According to LDA+U, Ge2 O6 Ti1 [C2, no. 5] has an enthalpy of mixing ΔH_mix from the P3121 end members GeO2 and TiO2 of -5.462 meV atom⁻¹.